## solid Au(C9H18N2)(hmds) (C9H18N2 has SMILES CC(C)N1[C-]=[N+](C(C)C)CC1), molecular crystal, space group C2/c, 2 formula units per primitive cell
r²SCAN-D4//rev-vdW-DF2 results
remark: the same calculation in rev-vdW-DF2 missed its lab check on differences between like compounds
subl. enthalpy (298 K): 130.6 kJ mol⁻¹

## the sublimation Al2(C8H15N2)2(Et)4(s) → Al2(C8H15N2)2(Et)4(g) (C8H15N2 has SMILES CCC(C)N=C1CCC[N-]1), molecular crystal, space group P21/c, 2 formula units per primitive cell
rev-vdW-DF2 results
remark: this method missed its lab check on differences between like compounds; this functional's sublimation energies depend on the pseudopotentials
subl. enthalpy (298 K): 163.8 kJ mol⁻¹

## solid Bi(iPr)3, molecular crystal, space group Pc, 2 formula units per primitive cell
rev-vdW-DF2 results
remark: this method missed its lab check on differences between like compounds; this functional's sublimation energies depend on the pseudopotentials
subl. enthalpy (298 K): 79.2 kJ mol⁻¹

## solid Fe(C8H7F3NOS)2(OtBu) (C8H7F3NOS has SMILES Cc1nc(C=C([O-])C(F)(F)F)sc1C), crystalline molecular solid, P-1 symmetry, primitive-cell Z = 2
r²SCAN-D4//rev-vdW-DF2 results
remark: the same calculation in rev-vdW-DF2 missed its lab check on differences between like compounds
subl. enthalpy (298 K): 162.7 kJ mol⁻¹

## crystalline Mo(C5H4tBu)2H2, crystalline molecular solid, P-1 symmetry, primitive-cell Z = 2
r²SCAN-D4//rev-vdW-DF2 results
remark: the same calculation in rev-vdW-DF2 missed its lab check on differences between like compounds
subl. enthalpy (298 K): 102.1 kJ mol⁻¹